Simulation summary

Calculations on the reactant-side complex (gas-phase ligand exchange, NbI5 + SiH(CH3)3 → NbHI4 + SiI(CH3)3) (multiplicity: singlet) with ωB97M-V//ωB97X-D3(BJ) (remark: not checked against measurements) yield a H(298 K) − ΣH(free reactants, 298 K) of -49.2 kJ/mol. Calculations on the etch step *NH + HI(g) → I (held as an anion, near the surface but with no covalent bond to it) + *NH-H (HI splitting its H-I bond) on AlN(10-10) with all top-layer Al and N atoms singly terminated by NH2 and H, respectively (0.93 nm² slab model) with HSE06-D3(BJ)//r2SCAN+rVV10 yield a theoretical E_g of the thin slab before reaction, surface states included of 4.91 eV, a highest occupied level of the slab relative to the vacuum level before reaction of -5.93 eV and an E_LUMO − E_vac of the slab before reaction of -1.01 eV. With PBEsol on HSE06 geometries, we obtain for the P_Ge–Sb_Si pair in zinc blende SiGe (ordered alloy, q = +1, S = 1/2, approximately C_3v symmetry) a net spin magnetization summed over all Ge sites of 0.32 electrons, a net spin magnetization summed over all P sites of 0.20 electrons, a net spin magnetization summed over all Sb sites of 0.18 electrons and a net spin magnetization summed over all Si sites of 0.30 electrons. Calculations on the surface reaction SiH4* → SiH3* + H* over Rh(111) at a Me-amd coverage of 2.5 per nm² (1.57 nm² cell, Me-amd: N,N'-dimethylacetamidinate) with rev-vdW-DF2 (remark: not checked against measurements; it may split as it lands; a bond is so stretched that an adsorbate may be little more than its pieces) yield an energy of reaction with all species adsorbed separately of -2.66 eV. With RPBE//rev-vdW-DF2, we obtain for atomic Cl adsorbed on Si-terminated PtSi(011) (axes b < a < c) precovered with 6.3 Cl per nm² (lateral cell area: 1.58 nm²) (remark: the same calculation in rev-vdW-DF2 missed its lab check on clean surfaces; the layer rearranges into a higher form than its reference, and a lower one may exist) an adsorbate binding energy (negative = attractive) of -1.77 eV and a weakening of adsorption relative to the clean surface (positive if weaker) of 1.72 eV. With BEEF-vdW on rev-vdW-DF2 geometries, we obtain for an ordered monolayer of the silanetriol C7H10O3Si (O-H* + R-Si(OH)3 → O-Si(OH)2R* + H2O, R = benzyl) on α-quartz SiO2(0001) with 9.7 geminal silanols per nm² (3.25 molecules per nm², 2 per cell) (remark: not checked against measurements; the silanes aren't cross-linked) a grafting energy per molecule from the vapour onto the ungrafted surface (favourable when negative) of -0.44 eV. Calculations on substitutional Ru on the Co sublattice at the Σ3 (112)[1-10] symmetric tilt boundary in fluorite CoSi2 (solute coverage 0.96 atoms/nm²) with r2SCAN (remark: not checked against measurements) yield a minimum E_seg with respect to an equivalent bulk CoSi2 site (negative if bound) of -1.02 eV. Calculations on the aqueous cleavage of the Si-Si bond of SiH(SiH3)2-SiH3 (a cluster model of silicon) by F⁻ (1 further explicit water, etchant at 1 mol/L, associative path) with PBE0-D3(BJ)/SMD//B3LYP-D4 (remark: this method missed its lab check; the change with temperature is unreliable; with so few waters the barrier may be far off) yield a decadic logarithm of the Eyring–Polanyi rate per bond in s⁻¹ at 80 °C with etchant at 1 mol dm⁻³ of -0.7. With r2SCAN+rVV10, we obtain for the band of the rock of NH2 bonded to two Si (one mode per cell) at the reacting site after the step N-H* + MoCl5 → N-MoCl4* + HCl on (0001) surface of β-Si3N4 bearing 6.0 NH2 and 6.0 NH per square nanometer (A_cell = 1.5 nm²) (remark: other bonds also changed, which the equation doesn't show; the product may have lower forms; less sure, as it couples to atoms that were held) an assigned motion's contribution to the vibrational band of 79 %. With rev-vdW-DF2, we obtain for splitting of SiH(CH3)3* into SiH(CH3)2* and CH3* on the (110) face of molybdenum with preadsorbed oxygen at 10.7 × 10¹⁴ cm⁻² (lateral cell area: 1.12 nm²) (remark: the layer has a lower arrangement that the search missed; a lower path, on which other bonds change too, may exist; further bonds break past the saddle) a r(C···Si) of the scissile bond in the transition structure of 2.43 Å, an abs(ν_imag) at the TS, rigid slab of 103 cm-1, a net adsorbate charge at the transition state from Bader analysis of -0.09 e and an E_ZPE(TS) − E_ZPE(IS) of -0.07 eV. Calculations on B on Ce's site in ceria (CeO2) (Fm-3m) (with the pure elements as reservoirs) with HSE06 (remark: a hybrid suits this metal reservoir poorly; not checked against measurements) yield a defect formation energy ΔH_D,q (q = +1, E_F = E_V) of 6.10 eV. Calculations on the breaking of the Ge-O bond by H3PO4(aq) in germanium silicate modeled as the cluster GeF3-OSi(OH)3 (plus 3 explicit H2O, etchant conc. 1 M, proceeding associatively) with LC-ωPBE-D3(BJ)/SMD//B3LYP-D4 (remark: this method missed its lab check) yield a Gibbs free energy change from the separated reactants to the fourth intermediate (an adduct) at 25 °C of -29.7 kJ/mol, a ΔG(INT5, adduct) at 25 °C relative to separated reactants of -29.0 kJ/mol, a relative free energy of TS6 (Ge-O scission, 25 °C, isolated reactants = 0) of 3.3 kJ/mol and a ΔG of the product complex vs. separated reactants (25 °C) of -14.2 kJ/mol.